Calculated properties

1. a-Ga-Zn-O (cation ratio Ga:Zn = 1:2), Ga atom (neighbours O at 1.76, 1.77 and 1.79 Å; nearest metal Zn at 2.84 Å; 2.59 Å from the defect) at an O vacancy (charge +2; the missing O was bonded to 1 Ga and 2 Zn; nearest metals Zn at 1.7 Å, Ga at 2.6 Å, Zn at 3.1 Å, Zn at 3.2 Å and Ga at 3.3 Å): r²SCAN ΔSCF (remark: not checked against measurements; a learned potential made the glass; without the cell's charged background, about 0.2 eV higher per unit of positive charge) core-level Ga 2p binding-energy shift (relative to its element's mean in the defect-free film) 0.67 eV
2. GaN in P63mc, interstitial Na at the perfect basal screw dislocation, Burgers vector 1/3⟨11-20⟩, line along ⟨11-20⟩, core structure: shuffle set, in the middle of a six-membered ring, one defect per 12.7 Å of line: DFT (r2SCAN) (remark: this method missed its lab check in Si; the core shifts or is rebuilt, so it depends on the defects' spacing) binding energy to the dislocation (positive if they attract, charge +1) 0.65 eV